Simulation summary

Formula & Symmetry & Case & Method & Remark & Result \\
\hline
MoFe$_2$Pt$_3$ & P4/mmm & (110) surface plane, 3.8 Å thick film & HSEsol & - & calculated band gap 0.0 eV \\
ZrRhCuSi$_2$ & F222 & - & PBEsol+DMFT & - & largest lasting magnetic moment of any d shell in the paramagnetic regime 0.051 Bohr magnetons; maximum instantaneous local moment of a d shell 1.130 Bohr magnetons; quasiparticle mass enhancement factor m*/m$_b$ 1.026 \\
TaNbWMo & F$\bar{4}$3m & (110) surface plane, 6.8 Å thick film & PBEsol & - & density of states within about 0.2 eV of the Fermi energy 1.031 states/eV per atom \\
calcium hexafluorotitanate & Fm$\bar{3}$m & - & HSE06 & - & calculated band gap 7.0 eV \\
PdBr$_3$ & C2/m & sheet, 1-layer slab & rVV10 & doubtful: the average over energy may be far from the value at the Fermi level itself, and can even change the other way & density of states within about 0.2 eV of the Fermi energy 1.658 states/eV per atom \\
Rh$_4$Ni & I4/m & (101) surface plane, 9.4 Å thick film & r2SCAN & - & E$_{vac}$ − E$_F$ 4.6 eV \\
Rh3Ga & Pm-3m & - & LDA & - & volume per atom 13 Å^3/atom \\
HfNiGe & F$\bar{4}$3m & - & PBEsol & - & m$_e$* 0.62 m_e \\